Calculated properties

According to r²SCAN, a (010)-oriented Sc6Te3SeS2 surface (C2/m) (17.4-Å-thick slab) has a ⟨dNN⟩ of 2.668 Å, a slab thickness between the outermost nuclei of 16.25 Å and a minimum atomic pair distance r_min of 2.566 Å. At the r²SCAN level, the (100) surface of Hf2Te (C2/m) (15.1 Å film) shows a ⟨dNN⟩ of 2.925 Å, a slab thickness between the outermost nuclei of 12.85 Å and a minimum atomic pair distance r_min of 2.868 Å. According to r²SCAN, a (110)-oriented MgNbOsGa surface (F-43m) (15.5-Å-thick slab) has a ⟨dNN⟩ of 2.651 Å, a slab thickness between the outermost nuclei of 14.89 Å and a minimum atomic pair distance r_min of 2.539 Å. According to r²SCAN, a (11-20)-oriented Y4InSnC2 surface (P-6m2) (3.6-Å-thick slab) has a ⟨dNN⟩ of 2.485 Å, a slab thickness between the outermost nuclei of 1.881 Å and a minimum atomic pair distance r_min of 2.255 Å. At the r²SCAN level, the (110) surface of PdAuSn (I4mm) (12.5 Å film) shows a ⟨dNN⟩ of 2.782 Å, a slab thickness between the outermost nuclei of 10.37 Å and a minimum atomic pair distance r_min of 2.726 Å. According to HSE06, the (100) face of hafnium germanate (HfGeO4) (P4/nbm) (5.1-Å-thick slab) has a ⟨dNN⟩ of 1.830 Å, a slab thickness between the outermost nuclei of 4.298 Å and a minimum atomic pair distance r_min of 1.775 Å. According to r²SCAN, a (010)-oriented Hg2Zn3Se4Te surface (Imm2) (6.3-Å-thick slab) has a ⟨dNN⟩ of 2.513 Å, a slab thickness between the outermost nuclei of 4.723 Å and a minimum atomic pair distance r_min of 2.421 Å. According to PBEsol, a (110)-oriented RhNi4 surface (I4/mmm) (7.2-Å-thick slab) has a ⟨dNN⟩ of 2.405 Å, a slab thickness between the outermost nuclei of 5.560 Å and a minimum atomic pair distance r_min of 2.372 Å. At the r²SCAN level, a (001)-oriented Nb2B3 surface (Cmcm) (4.7-Å-thick slab) shows a ⟨dNN⟩ of 2.018 Å, a slab thickness between the outermost nuclei of 3.072 Å and a minimum atomic pair distance r_min of 1.758 Å. At the r²SCAN level, a (010)-oriented TiTaMo4 surface (Cmmm) (4.8-Å-thick slab) shows a ⟨dNN⟩ of 2.626 Å, a slab thickness between the outermost nuclei of 2.763 Å and a minimum atomic pair distance r_min of 2.626 Å. At the r²SCAN level, a (010)-oriented LaAsS surface (Pnma) (5.9-Å-thick slab) shows a ⟨dNN⟩ of 2.739 Å, a slab thickness between the outermost nuclei of 3.934 Å and a minimum atomic pair distance r_min of 2.687 Å. According to r²SCAN, a (10-10)-oriented Ti6PtGe2 surface (P-62m) (12.4-Å-thick slab) has a ⟨dNN⟩ of 2.609 Å, a slab thickness between the outermost nuclei of 10.92 Å and a minimum atomic pair distance r_min of 2.498 Å. According to r²SCAN+D3(BJ), a nanosheet of In3Se4 (R-3m) (1 layer thick) has a ⟨dNN⟩ of 2.724 Å, a height difference Δz between the highest and lowest atoms of 9.755 Å and an a of 3.988 Å. According to PBEsol, a (0001)-oriented hexagonal gadolinium sesquioxide surface (P-3m1) (17.5-Å-thick slab) has a ⟨dNN⟩ of 2.300 Å, a slab thickness between the outermost nuclei of 15.85 Å and a minimum atomic pair distance r_min of 2.229 Å. At the HSE06 level, a (100)-oriented Zn3SSe2 surface (I-4m2) (7.8-Å-thick slab) shows a ⟨dNN⟩ of 2.357 Å, a slab thickness between the outermost nuclei of 6.344 Å and a minimum atomic pair distance r_min of 2.291 Å. At the PBEsol level, the (100) surface of In2Sn5 (Immm) (8.4 Å film) shows a ⟨dNN⟩ of 3.082 Å and a minimum atomic pair distance r_min of 2.947 Å.